Calculated properties

We ran SevenNet-l3i5 (machine-learned potential) on MnAu2Ag (I-4m2, #119) and found that its volume per atom is 17.3 A^3/atom.
When η-AuSn4(100) (Ccce, #68) (6.6 Å thick film) is calculated with r2SCAN meta-GGA, the γ_surf is 0.38 J/m².
When Y2ZrSb3(100) (I4/mmm, #139) (8.5 Å thick film) is calculated with HSE06 hybrid DFT (remark: doubtful: it includes the strain energy of another functional's geometry), the γ_surf is 1.04 J/m².
We ran HISS on Mg2HgZn2Te5(100) (Imm2, #44) (6.7 Å thick film) and found that its electron affinity χ is 3.24 eV.